First-principles data

Mn4Rh6O19 (manganese rhodium oxide) (space group P-1, triclinic) by DFT (r2SCAN) (remark: the magnetic order is undecided) => net magnetic moment μ 0.3 Bohr magnetons per atom
trigonal tellurium by hybrid DFT (HSE06) => computed E_gap 0.6 eV; vs measured: band gap = 0.32 eV (300 K, direct)
barium telluride (space group Pm-3m, cubic) by hybrid DFT (HSE06) => computed min. direct gap 1.71 eV
intermetallic MgCrPt2 (space group P4/mmm, tetragonal) by DFT (r2SCAN) => modulus of elasticity in shear 71 GPa, Young's modulus 185 GPa
intermetallic TaW3Ir4Pt4(100) surface (space group Amm2, orthorhombic) by DFT (r2SCAN) => surface energy 2.3 J m-2
Be12GeSi8B3C9N3(0001) surface (space group P63cm, hexagonal) by DFT (r2SCAN) => surface energy 1.5 J m-2
ZnWN2 (zinc tungsten nitride) (space group R3m, rhombohedral), (0001)-oriented surface by DFT (r2SCAN) (remark: may be polar) => surface energy 1.7 J m-2
LaY2S4 (lanthanum yttrium sulfide) (space group R-3m, rhombohedral), (0001)-oriented surface by r2SCAN+rVV10 => surface energy 0.1 J m-2
intermetallic Ti2Co (space group Fd-3m, cubic) by DFT (PBEsol) => V/N 14 Å³/atom
Pb2YNbO6 (lead yttrium niobium oxide) (space group C2/c, monoclinic) by DFT (r2SCAN) => computed min. direct gap 3.09 eV
Sc2TiO5 (scandium titanium oxide) (space group C2/c, monoclinic) by DFT (r2SCAN) => computed E_gap 3.4 eV
Tl23Cu8MoBr48 (thallium copper molybdenum bromide) (space group P-1, triclinic) by r2SCAN+U+rVV10 => calculated density 6.46 g/cc, decomposition energy (negative if stable) 20 meV per atom
HfTe3O8 (space group Ia-3, cubic) by r2SCAN, of the electrons alone, at long wavelengths => refractive index anisotropy (Δn) 0.000, refractive index n 2.062
LuCuZn2O4 (lutetium copper zinc oxide) (space group P-3m1, trigonal) by DFT (r2SCAN) => E_f -2.1 eV per atom
Al4Zr3Ta3N12 (space group R-3m) by DFT (r2SCAN) => calculated density 7.32 g/cc, decomposition energy (negative if stable) 172 meV per atom, cohesive energy 6.54 eV per atom, electronic density of states at the Fermi level N(EF) 0.17 per eV per atom
W2O5(SO4) (space group P21/c, monoclinic) by HSE06+D3 => computed min. direct gap 2.81 eV, computed E_gap with SO coupling 2.72 eV, calculated density 5.96 g/cc, decomposition energy (negative if stable) 25 meV per atom